Calculated properties

compound; symmetry; case; method; remark; energy of formation [eV]
Ta5NbRu6; C2/m; neutral Ta vacancy (site 1 of 3), 24-atom cell, from the pure elements; mBEEF; doubtful: it includes the strain energy of another functional's geometry; 3.73
Nb3Co; Pm-3n; neutral Co-on-Nb antisite, 32-atom cell, Nb-rich; PET-MAD-S 1.6 (machine-learned potential); -; 0.63